otherwise H-terminated Si(110), reaction Ge2H6(g) → GeH3* + GeH3* (dissociative adsorption) at two bonded surface atoms (bare Si and bare Si), slab model with a 1.25 nm² lateral cell
functional: r2SCAN+rVV10
remark: this method missed its lab check on barriers; other bonds change too; the product isn't quite the equation's
reverse barrier: 1.06 eV